r2SCAN+rVV10 predicts that (0001)-oriented wurtzite Zn0.67Mg0.33O between short-circuited iridium-terminated IrAl(001) electrodes (8 cation planes thick, ordered alloy with zigzag chains of the rarer cation, CsCl-type IrAl strained to fit the film, abrupt single-domain model, at the interface that the polarization points away from) (remark: not checked against measurements; the electrode is strained by up to 6.2%) has an areal density of contacts between oxygen in the film and iridium in the electrode of 12.2 per nm², a shortest distance from a film oxygen atom to an electrode iridium atom of 2.08 Å, an average O(film)–Ir(electrode) contact distance of 2.16 Å, an areal density of contacts between zinc in the film and iridium in the electrode of 9.8 per nm², a shortest distance from a film zinc atom to an electrode iridium atom of 2.74 Å and an average Zn(film)–Ir(electrode) contact distance of 2.98 Å.
DD-RSH-CAM gives Zr-site Pd in ordered Hf0.5Zr0.5O2 in P2_1 (atomically ordered alloy) (remark: less sure for a partly filled d or f shell) a (0/2+) charge transition level above the VBM of 1.70 eV, a (0/2+) charge transition level below the CBM of 5.02 eV, a (-/0) charge transition level above the VBM of 2.37 eV, a (-/0) charge transition level below the CBM of 4.35 eV, a (2-/-) charge transition level above the VBM of 2.93 eV and a (2-/-) charge transition level below the CBM of 3.79 eV.
HISS predicts that Y-site Ti in cubic yttrium oxide (Y site surrounded by 6 O atoms averaging 2.28 Å away, m_tot(q = +1) = 0 μB, m_tot(q = 0) = 1 μB) (remark: such values missed their lab check) has a ΔE_rel at q = +1, initial geometry q = 0 of 1.37 eV, a S (q = +1, from the q = 0 geometry) of 22, an energy of the effective phonon mode at charge +1, 1D configuration coordinate for the +1/0 transition of 61 meV, a ΔE_rel at q = 0, initial geometry q = +1 of 1.38 eV, a S (q = 0, from the q = +1 geometry) of 23 and an energy of the effective phonon mode at charge 0, 1D configuration coordinate for the +1/0 transition of 56 meV.
LAK on r2SCAN geometries gives a Zn atom (bonded to 4 O; 2.63 Å from the defect) at interstitial H (charge -1; as a hydroxyl; nearest metals Ga at 2.4 Å, Ga at 2.4 Å, Zn at 2.6 Å, Ga at 3.2 Å and Ga at 3.3 Å) in a-InGaZnO4 (cooling rate 3 K/ps) (remark: such values missed their lab check; a learned potential made the glass; it may ionize in a larger cell; metals trap two of the electrons, and in HSE06 such forms are almost never as stable as charge +1) a zinc-67 quadrupolar coupling C_Q of -17.3 MHz.